Simulation summary

Compound & Case & Theory & N-Al distance at the transition state (a bond that the reaction forms) [Å] & H-N distance at the transition state (a bond that the reaction forms) [Å] & N-H distance at the transition state (a bond that the reaction breaks) [Å] & Lower bound on the transition state's imaginary frequency [cm-1] \\
\hline
clean AlN(11-20) & reaction NH3(g) → NH2* + H* (dissociative adsorption; NH2 goes to the Al atom and H to the N atom) at two bonded surface atoms (bare Al and bare N), 1.07 nm² cell & r2SCAN+rVV10 & 1.89 & 1.32 & 1.36 & 1420 \\